SiO2 on (001) silicon (model 3), Si atom (bonded to 1 O at 1.64 Å and 3 Si at 2.32 to 2.35 Å; 2.9 Å from the defect's centre; 2.4 Å into the Si from the interface) at a regular Si-Si bond with added F (charge +1; 0.6 Å into the Si from the interface) in a stack by PBEsol ΔSCF on HSE06 geometries (remark: atoms' shifts narrowly missed their lab check; one small model of the interface; the passivant doesn't stay bonded at the defect; the named bond stays whole, and another breaks; the frozen core made Si's shifts 12% too large in test molecules) -> binding-energy shift of the Si 2p photoemission line from its mean position in the defect-free Si interior 0.67 eV, initial-state component of the Si 2p binding-energy shift, referenced to the average peak position inside the pristine silicon 0.40 eV, Si 2p XPS shift, screening part (ref. average peak position inside defect-free silicon) 0.27 eV
elemental silicon, defect pair of carbon at a substitutional site and gallium at a substitutional site, charge -1, atom: Si with 3 Si at 2.34 to 2.37 Å and 1 Ga at 2.44 Å, 2.4 Å from the defect by r2SCAN ΔSCF (remark: such values missed their lab check; one k-point can split like atoms by about 0.3 eV; the frozen core may make Si's shifts 10 to 20% too large) -> EB(Si 2p) − EB(Si 2p, perfect crystal) -0.68 eV, initial-state Si 2p binding-energy shift with respect to the pristine crystal -0.64 eV, final-state relaxation contribution to the Si 2p BE shift from the perfect-lattice value -0.04 eV
4H-SiC with SiO2 films on its polar faces, Si atom (bonded to 4 C at 1.84 to 1.89 Å; 1.8 Å from the defect's centre; 1.4 Å into the 4H-SiC from the interface at the C face (000-1) of 4H-SiC) at a C dangling bond (backed by three Si) (charge 0; spin moment 1 μB; 0.9 Å into the 4H-SiC from the interface at the C face (000-1) of 4H-SiC) in a stack by PBEsol ΔSCF on HSE06 geometries (remark: atoms' shifts narrowly missed their lab check; one small model of the interface; the mean of any spin-split line; the frozen core made Si's shifts 12% too large in test molecules) -> Si 2p binding energy shift with respect to the same atom without the defect -0.10 eV
SiO2 on Si0.75Ge0.25(110) strained to Si, Si atom (bonded to 3 Si at 2.37 to 2.40 Å and 1 Ge at 2.39 Å; 2.5 Å into the Si0.75Ge0.25 from the interface) in a stack by PBEsol ΔSCF on HSE06 geometries (remark: atoms' shifts narrowly missed their lab check; one small model of the interface; the frozen core made Si's shifts 12% too large in test molecules) -> ΔEB(Si 2p) referenced to the average line position inside the Si0.75Ge0.25 0.11 eV, initial-state Si 2p binding-energy shift with respect to the average line position in the Si0.75Ge0.25 interior 0.09 eV, final-state contribution to the Si 2p core-level shift relative to the mean line inside the Si0.75Ge0.25 0.02 eV
Si4O5N2/Si(001), Si atom (bonded to 1 O at 1.67 Å, 1 N at 1.78 Å and 2 Si at 2.37 to 2.40 Å; 0.7 Å into the Si from the interface) in a stack by r2SCAN ΔSCF on HSE06 geometries (remark: atoms' shifts narrowly missed their lab check; one small model of the interface; the frozen core made Si's shifts 12% too large in test molecules) -> ΔBE(Si 2p) vs. the mean in the Si interior 1.89 eV
alpha-quartz SiO2 (space group P3221), N on O's site next to interstitial H, charge 0, atom: Si with 3 O at 1.62 Å and 1 N at 1.69 Å, 1.7 Å from the defect by r2SCAN ΔSCF (remark: such values missed their lab check; the frozen core may make Si's shifts 10 to 20% too large) -> EB(Si 2p) − EB(Si 2p, perfect crystal) -0.46 eV, initial-state Si 2p binding-energy shift with respect to the pristine crystal -0.34 eV, final-state relaxation contribution to the Si 2p BE shift from the perfect-lattice value -0.12 eV
SiO2-covered Si3N4, Si atom (bonded to 3 O at 1.65 Å; 1.3 Å from the defect's centre; 0.8 Å into the amorphous SiO2 from the interface) at an O vacancy (charge 0; 0.4 Å into the amorphous Si3N4 from the interface) in a stack by PBEsol ΔSCF on HSE06 geometries (remark: atoms' shifts narrowly missed their lab check; one small model of the interface; the frozen core made Si's shifts 12% too large in test molecules; includes this model's interface dipole) -> Si 2p binding energy shift relative to the average inside the defect-free amorphous Si3N4 0.67 eV, Si 2p initial-state shift with respect to the average binding energy in the interior of the amorphous Si3N4 without the defect 0.62 eV, final-state relaxation component of the silicon 2p photoemission shift from the average line inside the amorphous Si3N4 before the defect is introduced 0.05 eV
4H-carborundum (space group P6_3mc, no. 186), defect pair of a phosphorus-on-carbon substitution and interstitial fluorine, 4H polytype, charge 0, on the C site with 4 Si at 1.88 to 1.90 Å, atom: Si with 3 C at 1.87 to 1.90 Å, 1 F at 2.01 Å and 1 P at 2.18 Å, 2.0 Å from the defect by HSE06 ΔSCF on r2SCAN geometries (remark: such values missed their lab check; the frozen core may make Si's shifts 10 to 20% too large) -> Si 2p core-level shift relative to the same site in the perfect crystal 0.03 eV, Si 2p core-level binding energy shift relative to the average over Si sites in the perfect crystal 0.05 eV